DFT results

Calculations on YAu3 (No. 59) with r2SCAN yield a bulk elastic modulus of 112 GPa.